Simulation summary

Q: What does r2SCAN give for aluminum-site scandium (site 1 of 2) in AlBN2 in P3m1, #156 (biaxially strained by -2% in the ordered crystal's own (0001) plane, 1 out of 8) (remark: doubtful: it includes the strain energy of another functional's geometry)?
A: The substitutional energy is 2.05 eV.